Calculated properties

Within PET-OMat-S (machine-learned potential), Ta3Ge4Si2 (C2) (remark: without LO-TO splitting) is found to have a top zone-centre optical mode of 348 cm⁻¹.

MoCrO5S (Pm) was studied in PBE+D3(BJ) (remark: without LO-TO splitting), where its top zone-centre optical mode equals 1008 cm⁻¹.

Within DFT (PBE), AuCuSb2 (P-3m1) (remark: without LO-TO splitting) is found to have a top zone-centre optical mode of 193 cm⁻¹.

NiIn4 (Ccce) was studied in DFT (PBE) (remark: without LO-TO splitting), where its top zone-centre optical mode equals 180 cm⁻¹.